Calculations on MgZn$_2$S$_2$Te (space group Imm2) (uniaxial strain ε = -2.4% along [100]) with PBEsol+D3 yield a calculated lowest direct band-gap energy E$_{dir}$ of 1.189 eV.